Computed values

The recoil ejection of MoCl from the surface of monolayer of MoS2, then modified (S replaced by Cl: 2.9 per nm²) (kick along the outward normal to the group MoCl as a whole with ligands that it shared with its neighbours, which has 4 Mo-S, 1 Mo-Cl and 2 Cl-Mo bonds to the surface and whose Mo lies 1.90 Å below the highest atom, 1.40 nm² cell at 0 K) was studied in DFT-r2SCAN, where its mean Bader charge on the bonded Cl neighbors before the kick equals -0.52 e, its mean Bader charge on the bonded Mo neighbors before the kick equals 1.10 e and its mean Bader charge on the bonded S neighbors before the kick equals -0.57 e.